Calculated properties

formula	symmetry	method	volume per atom [Å³ per atom]
YCu3O6 (yttrium copper oxide)	P-3m1	DFT (r2SCAN)	11.8
Ruddlesden–Popper Fe2Sr3O5F2	-	DFT (r2SCAN)	13.4
HfPtAl	F-43m	DFT (r2SCAN)	19.8
intermetallic HfInGa2	I4/mmm	DFT (r2SCAN)	18.4
Ti3Mo4C5 (titanium molybdenum carbide)	R-3m	DFT (r2SCAN)	11.2
Fe5Al4	I4/mmm	DFT (r2SCAN)	12.9
Ca2CuCoN2 (calcium copper cobalt nitride)	Pmmm	DFT (r2SCAN)	15.0
MnPdGe2 (manganese palladium germanide)	Pmn21	DFT (r2SCAN)	15.8